First-principles data

Substitutional Sn on the Al site (site 1 of 2) in GaAl4As3Sb2 (I-4m2) (1 out of 20) was studied in HSE06 (remark: doubtful: it includes the strain energy of another functional's geometry), where its energy of substitution equals 1.77 eV.